First-principles data

| Compound | Symmetry | Theory | Remark | Enthalpy of formation [eV per atom] | experiment |
|---|---|---|---|---|---|
| Zn4SiS6 | Cc | PBE | doubtful: the cell isn't fully relaxed | -0.76 | - |
| monoclinic CuIn2Al3O8 | No. 8 | SevenNet-l3i5 (machine-learned potential) | - | -2.13 | - |
| tetragonal K2Ca2AsP | No. 99 | MACE-MPA-0 (machine-learned potential) | - | -0.83 | - |
| Mo6SiAs | Pm-3 | r2SCAN | doubtful: it includes the strain energy of another functional's geometry | -0.18 | - |
| orthorhombic W2TeReO12 | No. 47 | PBEsol | - | -1.69 | - |
| trigonal WTaS2Se2 | No. 156 | LDA | doubtful: it includes the strain energy of another functional's geometry | -0.91 | - |
| trigonal TaHf2C2Si | No. 156 | LDA | doubtful: it includes the strain energy of another functional's geometry | -0.88 | - |
| B3 magnesium selenide | - | PBEsol | - | -1.21 | MgSe (NaCl type (B1), Fm-3m): formation enthalpy -272 kJ/mol (298 K) |